First-principles data

When ordered Sr0.5Ca0.5SnTeS (P2/m) is calculated with r²SCAN, the mean distance from Te to its 6 nearest neighbours is 3.116 Å and the mean distance from S to its 6 nearest neighbours is 3.116 Å. When Ca6SeTe5 (C2/m) is calculated with HSE06, the mean distance from Te to its 6 nearest neighbours is 3.175 Å.